Task: estimate the r²SCAN molecular dynamics result for the recoil ejection of SiHF from the surface of H-terminated Si<sub>0.5</sub>Ge<sub>0.5</sub>(100)-(2×1) (one H per dimer atom) after addition of 3.3 HF per nm² (entire SiHF fragment knocked perpendicularly away from the surface, initially held by 2 Si–Ge bonds with its Si atom 3.13 Å lower than the highest atom, lateral cell area 1.22 nm², 0 K) (remark: not checked against measurements).
Answer: outward kinetic energy left to the SiHF once it has escaped (estimated after a recoil of 5.479 eV) 0.10 eV and outward kinetic energy left to the SiHF once it has escaped (estimated after a recoil of 6.114 eV) 1.06 eV